Calculated properties

With HSE06, we obtain for F substituting for O in a stack of amorphous HfO2 sandwiched between TiN(001) electrodes (N = 8.6×10¹³ cm⁻², a-HfO2 site coordinated to 3 Hf, 8.5 Å from the electrode's outermost plane at interface 1) (remark: one site in one model) a defect charge state q at the Fermi level of the electrode of 1 e, a number of electrons transferred from the defect to the electrode (Bader) of 0.43, a closest-neighbor bond length of the F atom, to Hf of 2.17 Å and a Q_Bader(F) of -0.83 e.